Simulation summary

| Crystal | System | Theory | Remark | Mean internuclear distance r of the bonds taking part in the stretch [angstrom] |
|---|---|---|---|---|
| α-cristobalite SiO$_{2}$(101) surface with 4.9 single silanol groups per nm² | band of the symmetric N-C stretch of CH3 bonded to N (3 modes per cell) at the reacting site after the step Hf-O-H* + Hf(NMe2)4 → Hf-O-Hf(NMe2)3* + HNMe2 (earlier: HfCl4 binds at O-H and loses Cl as HCl, then H2O replaces the grafted group's Cl with OH, releasing HCl (three times)), 1.6 nm² cell | rev-vdW-DF2 | the product may have lower forms | 1.460 |